Computed values

We ran HSE06 on wurtzite aluminium phosphide(101̄0) (P6₃mc, No. 186) (16.7 Å film) and found that its conduction band minimum below the vacuum level is 3.62 eV.
When a neutral Si-on-Sn antisite (site 1 of 2) in a sheet of Sn3SiS8 (24-atom cell, from the pure elements) is calculated with rev-vdW-DF2 (remark: doubtful: it includes the strain energy of another functional's geometry), the defect formation enthalpy ΔHf is -0.76 eV.
We ran PBE+D3(BJ) on a neutral vacancy on the Al sublattice (V_Al) (site 2 of 2) in Al2 As3 In1 (P3m1, No. 156) (24-atom cell) (remark: doubtful: the moment doesn't fit the electron count, so bands are partly filled on this k-mesh) and found that its total magnetization of the cell is 0.673 μB and its largest single-site spin moment (m_max) is 0.137 μB.
When Bi2 La1 Li1(100) (P4/nmm, No. 129) (4.5 Å film) is calculated with r²SCAN (remark: doubtful: it includes the strain energy of another functional's geometry), the surface energy per unit area is 0.61 J/m2.